Computed values

We ran r2SCAN on BeZn3O4 (Pmn21, no. 31) and found that its density ρ is 5.41 g/cm3, its energy relative to the most stable decomposition products is 23 meV atom⁻¹ and its cohesion energy is 4.40 eV atom⁻¹.
When a (010)-oriented surface of Sn5In36CuNi17Na (P1, no. 1) is calculated with r2SCAN, the r2SCAN-calculated energy of nondissociative adsorption of CO2 is -0.51 eV.
We ran r²SCAN+rVV10 on Sn2Pt2GeTe2 (F-43m, no. 216) and found that its formation energy is -0.22 eV atom⁻¹.
We ran r2SCAN on a single copper impurity atom in W2TaTi2C5 (P63/mmc, no. 194) and found that its Cu solution energy E_sol is 2.26 eV, its enthalpy of solution of Cu at saturation is 2.26 eV and its volume change per Cu solute atom is -2.0 Å3.
We ran r2SCAN on Tm3AlO6 (P21/c) and found that its average volume per atom is 11.5 Å³/atom.
When ordered InAs0.75P0.25 (P-43m, no. 215) is calculated with HSE06, the calculated smallest direct gap is 0.60 eV and the calculated band gap with SOC is 0.49 eV.
We ran HSE06 on KGaZrSe4 (C2/m) and found that its formation energy is -1.17 eV atom⁻¹.
When V_{Se}⁰ in SnSr4NaSe4 (I-4, no. 82) (μ_Se at the Se-rich limit) is calculated with r2SCAN, the formation energy E_f is 4.92 eV.
We ran r2SCAN on AlLi3GeO5 (Pna21, no. 33) and found that its density ρ is 3.22 g/cm3, its energy relative to the most stable decomposition products is -1 meV atom⁻¹ and its cohesion energy is 5.11 eV atom⁻¹.
We ran HSE06 on WLaBaNaO6 (Pc, no. 7) and found that its magnetic moment is 0.00 μB per atom.
We ran HSE06 on Sn2SrO3 (Pcca, no. 54) and found that its calculated bandgap is 2.76 eV.
When V4In3NiO16 (P-1, no. 2) is calculated with r²SCAN+U, the formation energy is -2.07 eV atom⁻¹.
When Zr3As (P42/n, no. 86) (without spin polarization) is calculated with r2SCAN, the density ρ is 6.97 g/cm3, the cohesion energy is 5.82 eV atom⁻¹ and the D(E_F) is 0.677 per eV per atom.
We ran r2SCAN on ordered Ba0.5Sr0.5RuRhAs2 (P-4m2, no. 115) and found that its modulus of rigidity is 41 GPa and its Young's modulus E is 106 GPa.
We ran r2SCAN on AuCuSr (P63/mmc, no. 194) and found that its calculated bandgap is 0.00 eV.
We ran the study of a defect (r²SCAN, against HSE06's band edges) on Pb on Bi's site in Bi3O3(AsO4) (R3m) and found that its ΔE_f of the defect at midgap under optimal growth conditions for its formation is 1.02 eV.
When Al3Au3Co2 (P4/mmm, no. 123) is calculated with r2SCAN, the modulus of rigidity is 51 GPa and the Young's modulus E is 139 GPa.
When the (110) surface of B2 RhGa (Pm-3m) (sites: 2) is calculated with the study of adsorption in the RPA (on RPBE's orbitals and structures), the RPA site energy difference for adsorbed H (atop minus most favorable other site) is -0.01 eV.
When In2Se2S (R3m) is calculated with r²SCAN+rVV10, the bulk elastic modulus is 35 GPa.
We ran evGW0 on SnSr4N4 (P-1, no. 2) and found that its calculated bandgap is 1.83 eV.
We ran r2SCAN on Pd6Ca2B (Fm-3m, no. 225) and found that its bulk elastic modulus is 125 GPa.
We ran r²SCAN+rVV10, against HSE06's band edges on H_{i} in ZnCuLiTe2 (P3m1, no. 156) and found that its donor transition level below the conduction band minimum is 1.25 eV, its acceptor ionization energy ΔE_A from the valence band edge is 0.40 eV, its depth of the defect's deepest level from the nearer band edge is 0.40 eV and its formation energy of H_i⁺ at the VBM is 1.54 eV.
When MgSn2Se5 (P2/c) is calculated with r²SCAN+rVV10, the magnetic moment is 0.00 μB per atom.
We ran r²SCANh on GaAg2BO4 (I-4, no. 82) and found that its calculated bandgap is 1.80 eV.
When AlScMgO4 (P2/m, no. 10) is calculated with HSE06, the calculated smallest direct gap is 5.95 eV.
We ran r2SCAN on Zr2GeO6 (P2/c, no. 13) and found that its density ρ is 6.01 g/cm3, its energy relative to the most stable decomposition products is 23 meV atom⁻¹ and its cohesion energy is 6.68 eV atom⁻¹.
We ran G0W0 with spin-orbit coupling on spinel In2CdSe4 (Fd-3m, no. 227) and found that its calculated bandgap is 1.09 eV. In experiments on In2CdSe4 (phase not stated), the band gap is 1.55 eV (298 K).
We ran HSE06 on Sc3La5O12 (P-1, no. 2) and found that its formation energy is -3.57 eV atom⁻¹.
When the (010) surface of Sc2GeSe (Cmcm) is calculated with r2SCAN, the work function φ is 3.31 eV.
We ran r²SCAN+U on Mg24CrV5O30 (P1) and found that its largest site-resolved magnetic moment is 3.10 Bohr magnetons and its magnetic energy difference ΔE = E_other − E_FM (lowest-energy other order) is -72 meV per magnetic atom.
We ran r2SCAN on Cu2Ca2Si (I4/mmm, no. 139) and found that its formation energy is -0.10 eV atom⁻¹.
We ran r2SCAN on a (10-10)-oriented surface of Pb3LiSiSe4I3 (P63, no. 173) and found that its surface energy per unit area is 0.15 J/m².